midpoint geometry between the AbA-BcB and AbA-CaC stacking orders of R-type bilayer WSe₂, compressive normal stress of 2 GPa across the layers, letters run bottom to top, capital letters denote anions by rev-vdW-DF2 (remark: not checked against measurements; sensitive to the choice of valence shells) → H − H(AbA BcB) 29.48 meV per unit cell, interlayer separation measured between the facing planes of atoms 3.084 Å
on-top (AbA AbA) configuration of parallel double-layer WS₂, compressive normal stress of 0.5 GPa across the layers, letters run bottom to top, capital letters denote anions by HSE06-D3(BJ) on r2SCAN+rVV10 geometries (remark: not checked against measurements; sensitive to the layer spacing, which this method didn't relax) → H − H(AbA BcB) 137.16 meV per unit cell